Computed values

crystal & case & theory & remark & result \\
\hline
polar Pca2₁ Hf$_{0.5}$Zr$_{0.5}$O$_2$ with cation-site fractions of 6.25% La and 6.25% Ta & stress-free, one quasi-random Hf14Zr14La2Ta2O64 cell & r2SCAN+rVV10 & - & average clamped static dielectric constant 24.8; long-axis (a) static dielectric constant, strain-clamped 21.5; ε$_{22}$(0), electronic plus ionic, at fixed strain 27.1; clamped static relative permittivity along the polar axis c 25.7 \\
La/Ta co-substituted rutile TiO$_2$ (1 La and 1 Ta per 8 f.u., each replacing one Ti) & lowest arrangement found, stress-free, space group P1, the ideal rutile cell's axes a ≤ b, single domain at 0 K and fixed strain & r2SCAN+rVV10 with PBEsol's Born charges and ε∞ & this method missed its lab check; the rutile cell is partly reconstructed; the cell is polar, so this may be a frozen ferroelectric's response; undoped rutile TiO2 comes out much too soft & directionally averaged static relative permittivity ε$_r$ 38.5; static ε$_r$ (E ∥ a) 34.2; total (electronic + ionic) dielectric constant along b 31.0; static permittivity parallel to the c axis 50.2 \\
perovskite SrTiO3 & (111) film clamped to the lattice of BaSnO3, space group Cc, pseudocubic axes a ≤ b ≤ c, single domain at 0 K and fixed strain & DFT-LDA & the same calculation in r2SCAN+rVV10 missed its lab check; the cell is polar, so this may be a frozen ferroelectric's response; omits the quantum motion that keeps real SrTiO3 non-polar & directionally averaged static relative permittivity ε$_r$ 51.2; out-of-plane ε(0) 36.1; static ε$_r$ (E ∥ a) 36.6; total (electronic + ionic) dielectric constant along b 58.4; static permittivity parallel to the c axis 58.6 \\
t-phase HfO$_2$ (P42/nmc) with 12.5% Al (cation-site basis) and 3.12% compensating O vacancies (O-site basis) & clamped to the polar phase's (111) plane at 0% biaxial strain, in its own lowest orientation, one quasi-random Hf28Al4O62 cell & DFT (PBEsol) & the same calculation in r2SCAN+rVV10 missed its lab check; the tetragonal cell is distorted, and is tetragonal only on average & average clamped static dielectric constant 24.2; clamped static out-of-plane κ for a fourfold axis about 55° to the film normal 24.6; minimum principal static dielectric constant (clamped, constant strain) 19.2; intermediate principal static dielectric constant (strain-clamped) 25.0; highest principal component of the static clamped-strain permittivity 28.4 \\
rutile TiO$_2$ & (001) film at -2% biaxial strain, space group P42/mnm, the ideal rutile cell's axes a ≤ b, single domain at 0 K and fixed strain & DFT (PBEsol) & the same calculation in r2SCAN+rVV10 missed its lab check; undoped rutile TiO2 comes out much too soft & directionally averaged static relative permittivity ε$_r$ 300; out-of-plane ε(0) 457; static ε$_r$ (E ∥ a) 221; total (electronic + ionic) dielectric constant along b 221; static permittivity parallel to the c axis 457 \\
P42/nmc tetragonal ZrO$_2$ containing 6.25% strontium and 6.25% molybdenum on the metal sites & stress-free, one quasi-random Zr28Sr2Mo2O64 cell & hybrid DFT (HSE06) & the same calculation in r2SCAN+rVV10 missed its lab check & average clamped static dielectric constant 38.8; minimum principal static dielectric constant (clamped, constant strain) 24.9; intermediate principal static dielectric constant (strain-clamped) 44.9; highest principal component of the static clamped-strain permittivity 46.8 \\
P42/nmc tetragonal Hf$_{0.5}$Zr$_{0.5}$O$_2$ containing 12.5% gallium and 12.5% niobium on the metal sites & stress-free, one quasi-random Hf12Zr12Ga4Nb4O64 cell & r2SCAN+rVV10 & this method missed its lab check; the tetragonal cell is distorted, and is tetragonal only on average & average clamped static dielectric constant 41.3; minimum principal static dielectric constant (clamped, constant strain) 18.6; intermediate principal static dielectric constant (strain-clamped) 49.5; highest principal component of the static clamped-strain permittivity 55.8 \\
polar orthorhombic (Pca21) Hf0.5Zr0.5O2 with Al on 3.12% of the cation sites, Y on 3.12% of the cation sites and compensating vacancies on 1.56% of the O sites & stress-free, one quasi-random Hf15Zr15AlYO63 cell & DFT-LDA & - & average clamped static dielectric constant 23.0; long-axis (a) static dielectric constant, strain-clamped 19.5; ε$_{22}$(0), electronic plus ionic, at fixed strain 24.7; clamped static relative permittivity along the polar axis c 24.7 \\
tetragonal (P42/nmc) ZrO2 with Al on 6.25% of the cation sites, Ge on 3.12% of the cation sites and compensating vacancies on 1.56% of the O sites & stress-free, one quasi-random Zr29Al2GeO63 cell & r2SCAN+rVV10 & this method missed its lab check; the tetragonal cell is distorted, and is tetragonal only on average & average clamped static dielectric constant 34.0; minimum principal static dielectric constant (clamped, constant strain) 20.6; intermediate principal static dielectric constant (strain-clamped) 35.2; highest principal component of the static clamped-strain permittivity 46.3 \\
monoclinic P21/c HfO$_2$ with 6.25% cation-site Al doping and 1.56% of O sites vacant for charge compensation & stress-free, one quasi-random Hf30Al2O63 cell & DFT (r2SCAN) & - & average clamped static dielectric constant 17.3; minimum principal static dielectric constant (clamped, constant strain) 14.6; intermediate principal static dielectric constant (strain-clamped) 17.7; highest principal component of the static clamped-strain permittivity 19.5 \\
Ba-substituted perovskite SrTiO$_3$ (3 Ba on Sr sites per 4 formula units) & lowest arrangement found, (001) film at +2% biaxial strain, space group Pmm2, pseudocubic axes a ≤ b, single domain at 0 K and fixed strain & DFT-LDA & the same calculation in r2SCAN+rVV10 missed its lab check; for one orientation of the dopants; the cell is polar, so this may be a frozen ferroelectric's response; omits the quantum motion that keeps real SrTiO3 non-polar & directionally averaged static relative permittivity ε$_r$ 62.5; out-of-plane ε(0) 98.8; static ε$_r$ (E ∥ a) 44.4; total (electronic + ionic) dielectric constant along b 44.4; static permittivity parallel to the c axis 98.8 \\
SrTiO$_3$/SrSnO$_3$ superlattice (perovskite structure, (111) orientation) & 3 and 1 cation planes in turn, stress-free, space group C2/m, pseudocubic axes a ≤ b ≤ c, single domain at 0 K and fixed strain & r2SCAN+rVV10 with PBEsol's Born charges and ε∞ & this method missed its lab check; omits the quantum motion that keeps real SrTiO3 non-polar & directionally averaged static relative permittivity ε$_r$ 110; static permittivity ε$_⊥$ perpendicular to the layers 58.0; static ε$_r$ (E ∥ a) 96.4; total (electronic + ionic) dielectric constant along b 117; static permittivity parallel to the c axis 117 \\
t-phase Hf$_{0.5}$Zr$_{0.5}$O$_2$ (P42/nmc) with 3.12% Be (cation-site basis) and 1.56% compensating O vacancies (O-site basis) & clamped to the polar phase's (001) plane at +2% biaxial strain, in its own lowest orientation, one quasi-random Zr16Hf15BeO63 cell & DFT (PBEsol) & the same calculation in r2SCAN+rVV10 missed its lab check; the tetragonal cell is distorted, and is tetragonal only on average; functionals disagree widely & average clamped static dielectric constant 18.5; ε$_⊥$ at constant strain (4-fold axis in-plane) 19.6; minimum principal static dielectric constant (clamped, constant strain) 14.6; intermediate principal static dielectric constant (strain-clamped) 20.0; highest principal component of the static clamped-strain permittivity 20.9 \\
(La,Al):ZrO$_2$, tetragonal P42/nmc, 6.25% La plus 6.25% Al cation-site substitution with compensating vacancies on 3.12% of O sites & stress-free, one quasi-random Zr28La2Al2O62 cell & DFT (PBEsol) & the same calculation in r2SCAN+rVV10 missed its lab check; the tetragonal cell is distorted, and is tetragonal only on average & average clamped static dielectric constant 29.4; minimum principal static dielectric constant (clamped, constant strain) 25.3; intermediate principal static dielectric constant (strain-clamped) 30.7; highest principal component of the static clamped-strain permittivity 32.1 \\
t-phase ZrO$_2$ (P42/nmc) with 6.25% Ba (cation-site basis) and 3.12% compensating O vacancies (O-site basis) & clamped to the polar phase's (111) plane at 0% biaxial strain, in its own lowest orientation, one quasi-random Zr30Ba2O62 cell & DFT (PBEsol) & the same calculation in r2SCAN+rVV10 missed its lab check; the tetragonal cell is distorted, and is tetragonal only on average & average clamped static dielectric constant 38.2; clamped static out-of-plane κ for a fourfold axis about 55° to the film normal 30.4; minimum principal static dielectric constant (clamped, constant strain) 27.6; intermediate principal static dielectric constant (strain-clamped) 33.9; highest principal component of the static clamped-strain permittivity 53.0 \\
monoclinic P21/c HfO$_2$ with 12.5% cation-site Tb doping and 3.12% of O sites vacant for charge compensation & stress-free, one quasi-random Hf28Tb4O62 cell & DFT (r2SCAN) & - & average clamped static dielectric constant 17.7; minimum principal static dielectric constant (clamped, constant strain) 15.3; intermediate principal static dielectric constant (strain-clamped) 18.1; highest principal component of the static clamped-strain permittivity 19.7 \\
t-phase Hf$_{0.5}$Zr$_{0.5}$O$_2$ (P42/nmc) with 18.8% Er (cation-site basis) and 4.69% compensating O vacancies (O-site basis) & stress-free, one quasi-random Hf13Zr13Er6O61 cell & DFT-LDA & the same calculation in r2SCAN+rVV10 missed its lab check; the tetragonal cell is distorted, and is tetragonal only on average; nearer to cubic than to tetragonal & average clamped static dielectric constant 27.7; minimum principal static dielectric constant (clamped, constant strain) 25.2; intermediate principal static dielectric constant (strain-clamped) 27.1; highest principal component of the static clamped-strain permittivity 30.8 \\
tetragonal (P42/nmc) HfO$_2$ with Zr on 75% of the cation sites, the dopants occupying adjacent cation planes in turn, normal to the b axis of the polar phase & stress-free, Zr24Hf8O64 cell & DFT-LDA & the same calculation in r2SCAN+rVV10 missed its lab check & average clamped static dielectric constant 43.1; minimum principal static dielectric constant (clamped, constant strain) 19.8; intermediate principal static dielectric constant (strain-clamped) 53.9; highest principal component of the static clamped-strain permittivity 55.8 \\
monoclinic P21/c Hf$_{0.5}$Zr$_{0.5}$O$_2$ with 9.38% cation-site Ba doping and 4.69% of O sites vacant for charge compensation & stress-free, one quasi-random Zr15Hf14Ba3O61 cell & hybrid DFT (HSE06) & - & average clamped static dielectric constant 19.7; minimum principal static dielectric constant (clamped, constant strain) 16.9; intermediate principal static dielectric constant (strain-clamped) 20.8; highest principal component of the static clamped-strain permittivity 21.5 \\
t-phase Hf$_{0.5}$Zr$_{0.5}$O$_2$ (P42/nmc) with 6.25% Sb (cation-site basis) and 1.56% compensating O vacancies (O-site basis) & stress-free, one quasi-random Hf15Zr15Sb2O63 cell & DFT (PBEsol) & the same calculation in r2SCAN+rVV10 missed its lab check; the tetragonal cell is distorted, and is tetragonal only on average & average clamped static dielectric constant 38.6; minimum principal static dielectric constant (clamped, constant strain) 24.3; intermediate principal static dielectric constant (strain-clamped) 40.9; highest principal component of the static clamped-strain permittivity 50.6 \\
SrTiO$_3$ perovskite & (110) film clamped to the lattice of SrRuO3, space group Cc, pseudocubic axes a ≤ b, single domain at 0 K and fixed strain & DFT (PBEsol) & the same calculation in r2SCAN+rVV10 missed its lab check; a very soft mode makes the permittivity uncertain normal to the film; functionals disagree over twofold along one direction; functionals disagree on how polar it is; the cell is polar, so this may be a frozen ferroelectric's response; omits the quantum motion that keeps real SrTiO3 non-polar & directionally averaged static relative permittivity ε$_r$ 229; out-of-plane ε(0) 199; static ε$_r$ (E ∥ a) 240; total (electronic + ionic) dielectric constant along b 240; static permittivity parallel to the c axis 208 \\
Nb,N-codoped polar orthorhombic HfO$_2$ (Pca2₁) with Nb on 12.5% of cation sites and N on 6.25% of anion sites & stress-free, one quasi-random Hf28Nb4O60N4 cell & DFT (PBEsol) & - & average clamped static dielectric constant 24.8; long-axis (a) static dielectric constant, strain-clamped 22.2; ε$_{22}$(0), electronic plus ionic, at fixed strain 27.3; clamped static relative permittivity along the polar axis c 25.0 \\
Sn-substituted Ruddlesden-Popper Sr$_2$TiO$_4$ (2 Sn on Ti sites per 4 f.u.) & lowest arrangement found, stress-free, space group Cmmm, the ideal Ruddlesden-Popper cell's axes a ≤ b, single domain at 0 K and fixed strain & r2SCAN+rVV10 with PBEsol's Born charges and ε∞ & this method missed its lab check; its symmetry isn't settled & directionally averaged static relative permittivity ε$_r$ 24.8; static ε$_r$ (E ∥ a) 29.0; total (electronic + ionic) dielectric constant along b 29.0; static permittivity parallel to the c axis 16.2 \\
t-phase HfO$_2$ (P42/nmc) with 9.38% Zn (cation-site basis) and 4.69% compensating O vacancies (O-site basis) & stress-free, one quasi-random Hf29Zn3O61 cell & DFT-LDA & the same calculation in r2SCAN+rVV10 missed its lab check; the tetragonal cell is distorted, and is tetragonal only on average & average clamped static dielectric constant 24.3; minimum principal static dielectric constant (clamped, constant strain) 22.0; intermediate principal static dielectric constant (strain-clamped) 24.6; highest principal component of the static clamped-strain permittivity 26.2 \\